With DFT-HSE06, we obtain for a near-interface V_Si decorated with H at the Si$_{3}$N$_{4}$–Si(001) interface (Si side of interface 1, d = 1.2 Å) (remark: one site in one model; includes a wider rearrangement of the stack; the carrier is trapped on other atoms nearby; not checked against measurements) a binding energy (positive if bound) relative to interstitial H 8.5 Å into the Si (Fermi level at mid-gap of Si) of 3.06 eV and a binding energy (positive if bound) relative to interstitial H 8.5 Å into the Si (Fermi level at the CBM of Si) of 2.98 eV.